1. β-Si3N4 [P63/m], Ag on Si's site, charge -2, spin 1/2, about Cs symmetry, nucleus: Si with 4 N at 1.67 to 1.74 Å, 3.06 Å from the atom with the most spin: hybrid DFT (HSE06) Voronoi atomic spin population ρ 0.010 electrons, PAW-sphere s spin population of the atom -0.001 electrons, Np↑ − Np↓ in the atom's PAW sphere 0.001 electrons, integrated d spin density inside the atomic PAW sphere 0.006 electrons
2. gas-phase dissociation WOCl4(py)⁺ → WOCl3(py)⁺ + Cl, py: pyridine: ωB97M-V//ωB97X-D3(BJ) (remark: not checked against measurements) dissociation energy D_0 0.46 eV
3. interstitial H defect in the near-interface region of a SiO2/4H-SiC(1-100) stack, 5.6 Å into the 4H-SiC from interface 2, bonded to 1 C at charge +1, bonded to 4 Si at charge -1: TASK (remark: one site in one model; the same calculation in HSE06 missed its lab check) spacing of the (q/q−1) and (q+1/q) charge transition levels, U_eff = ε(q/q−1) − ε(q+1/q), at q = 0 -1.52 eV
4. Cl diffusion along the coincidence interface of Cu(111) with C-terminated 3C-SiC(-1-1-1), surface cell ratio 13:9, misorientation 13.9°, ε1 = -1.4% and ε2 = -1.4% in SiC: DFT (PBEsol) (remark: the same calculation in r2SCAN missed its lab check; an idealized interface) diffusion activation energy along [-101], including any defect formation 1.80 eV, diffusion activation energy along [1-21], including any defect formation 1.80 eV, activation energy difference relative to bulk diffusion, along the easiest direction 0.20 eV, activation energy in the easiest direction minus the bulk value, plus the segregation energy -0.55 eV
5. In-Ga-Zn oxide (amorphous, 2:1:2 metal atomic ratio), Zn atom (bonded to 4 O; 2.42 Å from the defect) at interstitial H (charge -1; as H on metal; nearest metals In at 1.8 Å, In at 2.0 Å, Zn at 2.4 Å, Zn at 2.7 Å and In at 3.2 Å): HSE06 on r2SCAN geometries (remark: such values missed their lab check; a learned potential made the glass; usually not the lowest form at this charge) C_Q (e²qQ/h) of ⁶⁷Zn -16.8 MHz
6. monoclinic HfO2 [P2_1/c], Ta on the Hf site paired with N on the O site, O site, CN = 3 (Hf), d_avg = 2.08 Å, M = 1 μB (q = +3), 0 μB (q = +2), metastable at q = +3: hybrid DFT (HSE06) (remark: one charge is never the lowest (negative U); the pair isn't bound at some charges; such values missed their lab check) reorganisation energy λ for q = +3, starting at the q = +2 equilibrium geometry 1.28 eV, Huang–Rhys S of the final charge state +3 after a vertical transition at the geometry of charge state +2 32, effective mode energy in charge state +3, one-dimensional +3/+2 configuration coordinate 35 meV, reorganisation energy λ for q = +2, starting at the q = +3 equilibrium geometry 1.33 eV, Huang–Rhys S of the final charge state +2 after a vertical transition at the geometry of charge state +3 33, effective mode energy in charge state +2, one-dimensional +3/+2 configuration coordinate 35 meV
7. Ti [P6_3/mmc], free-standing 0.78 nm diameter [10-10] nanowire, longitudinal transport at 300 K, 14 atoms per period: DFT (r2SCAN) (remark: not checked against measurements; partly reconstructed from the ideal cut; a lower magnetic state may have been missed; magnetic here, unlike the bulk, perhaps spuriously; functionals differ widely on its moments) ballistic-limit conductance (chemical potential shift Δμ = -0.2 eV) 6.72 G₀, ballistic-limit conductance (chemical potential shift Δμ = -0.1 eV) 5.65 G₀, ballistic-limit conductance (chemical potential shift Δμ = +0.1 eV) 3.47 G₀, ballistic-limit conductance (chemical potential shift Δμ = +0.2 eV) 3.28 G₀
8. SiH3N(CH3)2 adsorbed on Co/Si-terminated CoSi2(110): rev-vdW-DF2 (remark: an adsorbed state has a lower form, perhaps behind a barrier) shortest N–Co bond length between adsorbate and surface 2.22 Å, C-N bond length of the adsorbed species 1.49 Å, N-Si bond length of the adsorbed species 1.80 Å, r_max(Si–H), adsorbate-internal bonds 1.50 Å